First-principles data

AcCr4Se8 in R-3m; r2SCAN+rVV10; Cr–Se nearest-neighbor distance: 2.49 Å; Ac–Se nearest-neighbor distance: 3.04 Å
ordered CaAuIn0.5Al1.5 in Cm; DFT (r2SCAN); plasma energy ħω_p: 4.24 eV; Fermi-surface rms average of v_F: 7.08 ×10⁵ m/s; product of resistivity and mean free path: 21.2 ×10⁻¹⁶ Ω m²; ħω_p,min: 3.45 eV; Drude plasma energy (maximum over directions): 5.17 eV; resistivity scaling figure of merit ρλ for the best axis: 14.9 ×10⁻¹⁶ Ω m²
Ba3Pd4Sn2 in C2/m, 119Sn Mössbauer spectrum; DFT (r2SCAN); isomer shift (IS) at the Sn site relative to CaSnO3 or SnO2: 1.76 mm/s; quadrupole splitting ΔE_Q of Sn: -0.35 mm/s; Sn-site V_zz: 4.27 ×10²¹ V/m²; Sn quadrupolar asymmetry parameter η_Q: 0.12
LiBiAs2O7 in C2; DFT (r2SCAN); average volume per atom: 13 A^3/atom